Calculated properties

MgP2 (#98) / LDA / elastic constant C13: 38.07 GPa / elastic constant C33: 107.4 GPa / elastic constant C44: 30.50 GPa / Poisson's ratio (Hill): 0.310